r2SCAN run on Pb1 S3 Ti1 (Pnma) finished: mean atoms-in-molecules (AIM) charge on Pb = 1.10 e, mean atoms-in-molecules (AIM) charge on Ti = 1.89 e, mean atoms-in-molecules (AIM) charge on S = -1.00 e
r2SCAN run on Al1 Au3 Mg2 (Cmmm) finished: ρλ along the worst axis = 11.7 ×10⁻¹⁶ Ω m²
r2SCAN run on Ac2 O5 Pd1 Ra1 (P4/mbm) finished: 2p-projected electron count per O site in the occupied bands = 4.8, occupied O 2p band center relative to the valence band maximum = -2.21 eV
r2SCAN+rVV10 run on Au2 Sn1 Te1 (P21/m) finished: 5d-projected electron count per Au site in the occupied bands = 9.7, normalized first moment of the occupied Au 5d projected density of states about E_F = -4.59 eV, 5s-projected electron count per Sn site in the occupied bands = 1.7, normalized first moment of the occupied Sn 5s projected density of states about E_F = -7.26 eV, 5p-projected electron count per Sn site in the occupied bands = 2.5, normalized first moment of the occupied Sn 5p projected density of states about E_F = -3.77 eV
r2SCAN+rVV10 run on K1 S4 Ta1 (C2/c) finished: 44 component of the elastic stiffness tensor in Voigt notation = 20.0 GPa, 55 component of the elastic stiffness tensor in Voigt notation = 13.6 GPa, 66 component of the elastic stiffness tensor in Voigt notation = 3.2 GPa, 15 component of the elastic stiffness tensor in Voigt notation = -3.4 GPa, 25 component of the elastic stiffness tensor in Voigt notation = 4.1 GPa, 35 component of the elastic stiffness tensor in Voigt notation = -3.4 GPa
r2SCAN+rVV10 run on YBiTe (I4/mmm) finished: λ_dip (reflectance) = 650 nm, reflectivity at the dip wavelength = 30 %
HSE06 run on Bi1 In1 Te3 (P21/m) finished: computed bandgap energy = 0.70 eV
r2SCAN run on Ga1 O4 Si1 Tl1 (P31c) finished: mean atomic volume = 15.4 Å³/atom
r2SCAN run on Ru1 V7 (Im-3m) finished: net spin moment = 0.16 μB/atom
r2SCAN+U run on Ba2 Ca1 F12 Ni3 (R-3m) finished: density ρ = 4.74 g cm⁻³
r2SCAN run on Cr4 Ir5 Rh4 (I4/m) finished: N(E_F) with SOC = 0.73 per eV per atom, cohesive energy with SOC = 5.34 eV/atom
r2SCAN shifted to the HSE06 gap run on Ca1 H6 Ir1 Rb1 (F-43m) finished: RI (long-wavelength limit) = 1.90, electronic dielectric constant = 3.60, refractive index at 589 nm = 1.94, constringence = 29, photon energy hν at the 1 per micron onset of direct absorption = 4.50 eV, computed optical absorption onset relative to E_g = 0.08 eV
r2SCAN+U run on As1 C1 Fe1 Li1 O7 (P1) finished: formation enthalpy = -1.53 eV/atom
r2SCAN run on Ge2 Pt1 (P21/c) finished: Im ε_inter at ħω = 0.5 eV = 85, Im ε_inter at ħω = 0.75 eV = 53, Im ε_inter at ħω = 1 eV = 35, Im ε_inter at ħω = 1.25 eV = 23, Im ε_inter at ħω = 1.5 eV = 17, Im ε_inter at ħω = 2 eV = 14
r2SCAN run on Au2 Be1 (I4/mmm) finished: 5d-projected electron count per Au site in the occupied bands = 9.6, normalized first moment of the occupied Au 5d projected density of states about E_F = -5.19 eV
r2SCAN run on FeTeS (Pmn21) finished: electron density-of-states effective mass = 2.3 m₀, effective density of states in the conduction band at 300 K = 8.8e+19 cm⁻³, spacing of the two lowest CBs = 0.00 eV, effective mass of a hole (m*_h) = 0.85 m₀, hole DOS mass m_dh = 1.2 m₀, valence-band effective DOS at 300 K = 3.4e+19 cm⁻³
r2SCAN+rVV10 run on As11 K3 (Pbcn) finished: 3p-projected electron count per K site in the occupied bands = 6.0, occupied K 3p band center relative to the valence band maximum = -13.98 eV, 4s-projected electron count per As site in the occupied bands = 1.7, occupied As 4s band center relative to the valence band maximum = -10.26 eV, 4p-projected electron count per As site in the occupied bands = 3.4, occupied As 4p band center relative to the valence band maximum = -2.70 eV
r2SCAN+rVV10 run on NaAgSnCl4 (Imma) finished: 4d-projected electron count per Ag site in the occupied bands = 9.9, occupied Ag 4d band center relative to the valence band maximum = -2.00 eV, 5s-projected electron count per Sn site in the occupied bands = 2.0, occupied Sn 5s band center relative to the valence band maximum = -4.65 eV, 5p-projected electron count per Sn site in the occupied bands = 1.3, 3p-projected electron count per Cl site in the occupied bands = 5.6
r2SCAN+rVV10 run on Pa1 Se4 Sm1 (C2/m) finished: formation enthalpy = -1.75 eV/atom
r2SCAN+rVV10 run on C14H26CuO20S2 (P-1) finished: 3d-projected electron count per Cu site in the occupied bands = 9.2, occupied Cu 3d band center relative to the valence band maximum = -1.94 eV, 1s-projected electron count per H site in the occupied bands = 0.4, occupied H 1s band center relative to the valence band maximum = -7.18 eV, 2p-projected electron count per C site in the occupied bands = 2.7, occupied C 2p band center relative to the valence band maximum = -5.16 eV
r2SCAN run on Al1 Mg1 Pd1 Sc1 (F-43m) finished: real dielectric function ε_1(633 nm) = -1.3, imaginary part of the relative permittivity at 633 nm = 26
r2SCAN run on CsAc(SeO3)2 (C2/c) finished: ΔE_hull = 7 meV atom⁻¹, cohesive energy per atom = 4.56 eV/atom, density ρ = 5.18 g cm⁻³, SOC-corrected formation energy = -1.923 eV/atom
r2SCAN+rVV10 shifted to the HSE06 gap run on Pb3 Ra1 Se4 (Cmmm) finished: real part of the refractive index for E ∥ a at 589 nm = 4.38, index of refraction for b-polarized light (589 nm) = 4.46, c-axis refractive index at 589 nm = 4.41
r2SCAN run on Au1 Rh1 Sn4 (Pbam) finished: perceptual lightness L* = 83, CIELAB red-green coordinate a* = -1, CIE 1976 b* coordinate = 0.00, colour coordinate C* (CIELAB) = 1